Calculated properties

Calculations on the Ge jump along O–Sn–O at Si(001)/SiO<sub>2</sub> with interface roughness (Sn replacing Si⁴⁺, around 13, Si–O–Si bond angles of 132° and 121°) with PET-MAD (a learned potential) yield a formation energy referenced to the atom in crystalline Si of 0.833 eV and an E<sub>final</sub> − E<sub>initial</sub> for the jump of 0.758 eV.